Computed values

Compound & Method & Work of separation [J/m²] & Shortest distance across [Å] & Interface dipole [eV] \\
\hline
TaBO4 (110)/BeO (10-10) stack & r2SCAN+rVV10 & 0.57 & 1.87 & -1.47 \\